When tetragonal C$_4$MoV$_4$ (space group #87) is calculated with r2SCAN meta-GGA, the unit-cell edge length a is 6.602 Å, the c-axis lattice parameter is 4.132 Å, the crystallographic density D$_x$ is 6.413 g/cm3 and the ⟨d$_{NN}$⟩ is 1.986 Å.
When orthorhombic CoIrMo$_2$Ru$_2$Si$_6$ (space group #42) is calculated with r2SCAN meta-GGA, the unit-cell edge length a is 7.944 Å, the lattice constant b is 8.037 Å, the c-axis lattice parameter is 11.38 Å, the crystallographic density D$_x$ is 7.442 g/cm3, the ⟨d$_{NN}$⟩ is 2.385 Å and the shortest bond length from Ir to its first coordination sphere is 2.478 Å.
We ran HSE06 hybrid DFT on rhombohedral CdPb$_3$S$_5$Sn (space group #160) and found that its unit-cell edge length a is 4.124 Å, its c-axis lattice parameter is 50.53 Å, its crystallographic density D$_x$ is 6.782 g/cm3, its ⟨d$_{NN}$⟩ is 2.890 Å, its shortest bond length from Sn to its first coordination sphere is 2.896 Å and its maximum first-shell bond length around tin is 2.910 Å.
We ran HSE06+D3 on AsSeCl (space group P3m1) and found that its unit-cell edge length a is 3.695 Å, its c-axis lattice parameter is 6.160 Å, its crystallographic density D$_x$ is 4.316 g/cm3 and its ⟨d$_{NN}$⟩ is 2.612 Å.